Calculated properties

formula & symmetry & functional & computed energy gap [eV] \\
\hline
CuAsO$_4$ & I-4 & HSE & 2.38 \\